We ran HSE06 hybrid DFT on tetragonal Pt2Si (biaxially strained by +2.4% in the (100) plane, cell otherwise fixed) and found that its lowest optical phonon at the zone centre (negative if imaginary) is 121.0 cm⁻¹. We ran DFT-LDA on monoclinic InAlGa2O6 in Cm (remark: doubtful: it includes the strain energy of another functional's geometry) and found that its energy of mixing from InAl3O6 and InGa3O6 in the Cm structure is 15.29 meV/atom. We ran r2SCAN meta-GGA on trigonal CuInSe2 in P3m1 and found that its elastic Debye temperature is 213.7 K. Measurements on CuInSe2 (chalcopyrite, I-42d) find a Debye temperature of 221.9 K. We ran r2SCAN meta-GGA on CuGaC4P3N in R3m and found that its volume is 26.2 Å³ per atom. When orthorhombic Au3Zn2Al in Cmmm (at 2.5 GPa) is calculated with r2SCAN meta-GGA, the longest distance from Au to its first shell of neighbours is 3.237 Å and the change in volume is -1.745 %. We ran PET-OMat-S (machine-learned potential) on Sr4NiPtZn2N2 in I4/mmm and found that its volume is 22.1 Å³ per atom. When tetragonal Ta2WB2 in P4/mbm is calculated with r2SCAN meta-GGA, the resistivity at 300 K is 19.8 μΩ cm. We ran PET-OMAD-S (machine-learned potential) on trigonal Li2AlO2F in P-3m1 and found that its elastic constant C44 is 55.41 GPa, its Poisson's ratio (Hill average) is 0.202, its longitudinal speed of sound in a polycrystal is 8.696 km/s, its transverse speed of sound in a polycrystal is 5.317 km/s and its elastic Debye temperature is 873.4 K.